First-principles data

Ra2MnReO6 [P-6m2]; DFT-r2SCAN; maximum local magnetic moment: 2.34 μB; magnetisation μ0M: 0.00 T
LiCaSn [P-6m2]; DFT-r2SCAN; enthalpy of formation: -0.64 eV per atom